DFT results

a collision-limit estimate on ωB97M-V//PBE0-D3(BJ) gives the gas-phase reaction SiH2Me2 → SiH2Me + Me (remark: not checked against measurements) a common logarithm of an upper bound on the high-pressure-limit rate constant in s⁻¹ at 200 °C of -23.6, a common logarithm of an upper bound on the high-pressure-limit rate constant in s⁻¹ at 300 °C of -16.2 and a common logarithm of an upper bound on the high-pressure-limit rate constant in s⁻¹ at 400 °C of -11.1.
a collision-limit estimate on PBE0-D3(BJ) predicts that the gas-phase reaction Si(allyl)H3 → SiH3 + allyl (remark: not checked against measurements) has a common logarithm of an upper bound on the high-pressure-limit rate constant in s⁻¹ at 200 °C of -13.4, a common logarithm of an upper bound on the high-pressure-limit rate constant in s⁻¹ at 300 °C of -7.9 and a common logarithm of an upper bound on the high-pressure-limit rate constant in s⁻¹ at 400 °C of -4.1.
a collision-limit estimate on CCSD(T)//PBE0-D3(BJ) gives the gas-phase reaction SnH3(OtBu) → SnH2(OtBu) + H (remark: not checked against measurements) a common logarithm of an upper bound on the high-pressure-limit rate constant in s⁻¹ at 200 °C of -17.7, a common logarithm of an upper bound on the high-pressure-limit rate constant in s⁻¹ at 300 °C of -11.7 and a common logarithm of an upper bound on the high-pressure-limit rate constant in s⁻¹ at 400 °C of -7.4.
a collision-limit estimate on r²SCAN-D4//PBE0-D3(BJ) gives the gas-phase reaction Cr(CO)5(OH2) → Cr(CO)5 + H2O (remark: not checked against measurements; a structure keeps a stray imaginary mode) a common logarithm of an upper bound on the high-pressure-limit rate constant in s⁻¹ at 200 °C of 7.9, a common logarithm of an upper bound on the high-pressure-limit rate constant in s⁻¹ at 300 °C of 9.4 and a common logarithm of an upper bound on the high-pressure-limit rate constant in s⁻¹ at 400 °C of 10.4.